First-principles data

amorphous 2:1:2 indium-gallium-zinc oxide, O atom (bonded to 1 In, 1 Ga and 2 Zn at 1.94 to 2.15 Å), melt-quench model no. 7, without defects / HSE06 on r2SCAN geometries (remark: such values missed their lab check; a learned potential made the glass) / quadrupole coupling C_Q of ¹⁷O: 3.41 MHz
clean titanium (0001) surface, ordered monolayer of the amine C6H7N (R-NH2 → RNH2*, R = phenyl), 3.85 × 10¹⁴ molecules/cm², 2 per cell / optB88-vdW on rev-vdW-DF2 geometries (remark: not checked against measurements; r2SCAN+rVV10's magnetism here may be an artefact; noisy by about 0.05 eV) / work function of the uncoated surface: 4.58 eV